| crystal | space group | method | remark | excess enthalpy over a mechanical mixture of Pa3̄ PbS₂ and Pa3̄ SnS₂ [meV atom⁻¹] |
|---|---|---|---|---|
| SnPb3S8 | R-3 | LC-ωPBE | doubtful: it includes the strain energy of another functional's geometry | 0.587 |
| rhombohedral Sn₃PbS₈ | R3̄, no. 148 | r²SCAN | doubtful: the cell and its end members may not have kept one structure | -0.612 |